Crystal	Space group	Case	Functional	Surface energy [J/m2]
TaNi3	R-3m	(0001) surface, 19.2 Å film	r²SCAN+rVV10	2.72